Computed values

1. amorphous In-Ga-Zn oxide (In:Ga:Zn = 5:1:3), H atom (neighbours Ga at 1.73 Å (which has 4 O), In at 2.24 Å (5 O), In at 2.34 Å (5 O); nearest O at 2.59 and 2.67 Å) at an O vacancy holding two H (charge +2; as one H on metal and a hydroxyl; the missing O was bonded to 3 In and 1 Ga; nearest metals Ga at 1.8 Å, In at 2.3 Å, In at 2.3 Å, In at 2.3 Å and In at 3.5 Å): LAK on r2SCAN geometries (remark: such values missed their lab check, which had only other elements; a learned potential made the glass) electric quadrupole coupling constant C_Q of the ²H nucleus 0.048 MHz, η (EFG) 0.20
2. amorphous InGaZnO4 generated with a cooling rate of 270 K/ps, H atom (of a hydroxyl; nearest O at 0.974 and 1.82 Å; its O has Ga at 1.86 Å (which has 4 O)) at interstitial H (charge -1; as a hydroxyl; nearest metals Ga at 2.2 Å, Ga at 2.3 Å, Ga at 2.6 Å, Zn at 2.7 Å and Ga at 2.8 Å): LAK on r2SCAN geometries (remark: such values missed their lab check, which had only other elements; a learned potential made the glass; metals trap two of the electrons, and in HSE06 such forms are almost never as stable as charge +1; includes a lasting rearrangement of the glass) electric quadrupole coupling constant C_Q of the ²H nucleus 0.261 MHz, η (EFG) 0.12
3. In-Ga-Zn oxide (amorphous, 1:1:2 metal atomic ratio), H atom (of a hydroxyl; nearest O at 0.975 and 2.00 Å; its O has Zn at 2.09 Å (which has 4 O), In at 2.32 Å (5 O)) at an O vacancy holding two H (charge +2; as one H on metal and a hydroxyl; the missing O was bonded to 3 In and 1 Zn; nearest metals Zn at 1.9 Å, In at 2.0 Å, In at 2.3 Å, In at 2.9 Å and Zn at 3.7 Å): r2SCAN (remark: such values missed their lab check, which had only other elements; a learned potential made the glass) electric quadrupole coupling constant C_Q of the ²H nucleus 0.273 MHz, η (EFG) 0.03
4. amorphous In-Ga mixed oxide with a molar In-to-Ga ratio of 1:2, H atom (of a hydroxyl; nearest O at 0.984 and 1.59 Å; its O has Ga at 1.87 Å (which has 5 O), In at 2.18 Å (6 O)) at interstitial H (charge +1; as a hydroxyl; nearest metals Ga at 2.5 Å, Ga at 2.6 Å, In at 2.7 Å, Ga at 2.7 Å and In at 2.9 Å): r2SCAN (remark: such values missed their lab check, which had only other elements; a learned potential made the glass; includes a lasting rearrangement of the glass) electric quadrupole coupling constant C_Q of the ²H nucleus 0.224 MHz, η (EFG) 0.12
5. amorphous In-Zn mixed oxide with a molar In-to-Zn ratio of 1:5, H atom (of a hydroxyl; nearest O at 1.021 and 1.52 Å; its O has Zn at 2.00 Å (which has 3 O), Zn at 2.01 Å (4 O), Zn at 2.02 Å (4 O)) at interstitial H (charge -1; as a hydroxyl; nearest metals Zn at 2.4 Å, Zn at 2.5 Å, Zn at 2.5 Å, Zn at 2.6 Å and Zn at 2.7 Å): HSE06 on r2SCAN geometries (remark: such values missed their lab check, which had only other elements; a learned potential made the glass; metals trap two of the electrons, and in HSE06 such forms are almost never as stable as charge +1; includes a lasting rearrangement of the glass) electric quadrupole coupling constant C_Q of the ²H nucleus 0.145 MHz, η (EFG) 0.10
6. amorphous In-Ga mixed oxide with a molar In-to-Ga ratio of 1:1, H atom (of a hydroxyl; nearest O at 0.981 and 1.78 Å; its O has In at 2.18 Å (which has 6 O), In at 2.19 Å (6 O)) at interstitial H (charge +1; as a hydroxyl; nearest metals In at 2.7 Å, In at 2.7 Å, In at 2.7 Å, Ga at 3.0 Å and In at 3.3 Å): LAK on r2SCAN geometries (remark: such values missed their lab check, which had only other elements; a learned potential made the glass) electric quadrupole coupling constant C_Q of the ²H nucleus 0.245 MHz, η (EFG) 0.01
7. In-Ga-Zn oxide (amorphous, 2:2:1 metal atomic ratio), H atom (neighbours In at 1.75 Å (which has 4 O); nearest O at 2.45 and 2.70 Å) at interstitial H (charge -1; as H on metal; nearest metals In at 1.7 Å, Ga at 2.5 Å, Ga at 2.6 Å, Zn at 3.2 Å and Ga at 3.3 Å): LAK on r2SCAN geometries (remark: such values missed their lab check, which had only other elements; a learned potential made the glass; usually not the lowest form at this charge; includes a lasting rearrangement of the glass) electric quadrupole coupling constant C_Q of the ²H nucleus 0.064 MHz, η (EFG) 0.10
8. amorphous In-Ga-Zn oxide (In:Ga:Zn = 1:2:1), H atom (of a hydroxyl; nearest O at 0.975 and 1.82 Å; its O has Ga at 1.93 Å (which has 5 O), In at 2.33 Å (4 O)) at interstitial H (charge -1; as a hydroxyl; nearest metals Ga at 2.5 Å, Ga at 2.6 Å, Zn at 2.6 Å, In at 2.8 Å and Ga at 2.8 Å): HSE06 on r2SCAN geometries (remark: such values missed their lab check, which had only other elements; a learned potential made the glass; it may ionize in a larger cell; metals trap two of the electrons, and in HSE06 such forms are almost never as stable as charge +1) electric quadrupole coupling constant C_Q of the ²H nucleus 0.256 MHz, η (EFG) 0.04
9. In-Ga-Zn oxide (amorphous, 4:2:3 metal atomic ratio), H atom (neighbours In at 1.79 Å (which has 5 O), In at 2.13 Å (3 O), In at 2.30 Å (6 O); nearest O at 2.56 and 2.64 Å) at an O vacancy holding one H (charge -1; as H on metal; the missing O was bonded to 3 In; nearest metals In at 1.7 Å, In at 2.1 Å, In at 2.3 Å, Ga at 3.0 Å and Zn at 3.1 Å): LAK on r2SCAN geometries (remark: such values missed their lab check, which had only other elements; a learned potential made the glass; it may ionize in a larger cell; metals trap two of the electrons, and in HSE06 such forms are almost never as stable as charge +1) electric quadrupole coupling constant C_Q of the ²H nucleus 0.058 MHz, η (EFG) 0.34
10. In-Ga-Zn oxide (amorphous, 2:1:2 metal atomic ratio), H atom (neighbours Ga at 1.71 Å (which has 4 O), In at 2.12 Å (5 O); nearest O at 2.56 and 2.61 Å) at an O vacancy holding one H (charge +1; as H on metal; the missing O was bonded to 3 In and 1 Ga; nearest metals Ga at 1.9 Å, In at 2.2 Å, In at 2.4 Å, In at 2.5 Å and Ga at 3.4 Å): LAK on r2SCAN geometries (remark: such values missed their lab check, which had only other elements; a learned potential made the glass) electric quadrupole coupling constant C_Q of the ²H nucleus 0.043 MHz, η (EFG) 0.57
11. amorphous In-Zn mixed oxide with a molar In-to-Zn ratio of 5:1, H atom (neighbours Zn at 1.85 Å (which has 3 O), In at 1.87 Å (5 O); nearest O at 2.60 and 2.68 Å; H at 2.28 Å) at an O vacancy holding two H (charge 0; as two H on metals; the missing O was bonded to 4 In and 1 Zn; nearest metals Zn at 1.7 Å, In at 2.4 Å, In at 2.6 Å, In at 2.7 Å and In at 2.7 Å): r2SCAN (remark: such values missed their lab check, which had only other elements; a learned potential made the glass) electric quadrupole coupling constant C_Q of the ²H nucleus 0.037 MHz, η (EFG) 0.62
12. In-Ga-Zn oxide (amorphous, 1:1:4 metal atomic ratio), H atom (of a hydroxyl; nearest O at 0.977 and 2.07 Å; its O has Zn at 2.16 Å (which has 5 O), In at 2.20 Å (6 O), In at 2.26 Å (6 O)) at interstitial H (charge +1; as a hydroxyl; nearest metals Zn at 2.5 Å, Zn at 2.5 Å, In at 2.6 Å, Zn at 2.7 Å and In at 2.7 Å): HSE06 on r2SCAN geometries (remark: such values missed their lab check, which had only other elements; a learned potential made the glass; includes a lasting rearrangement of the glass) electric quadrupole coupling constant C_Q of the ²H nucleus 0.263 MHz, η (EFG) 0.02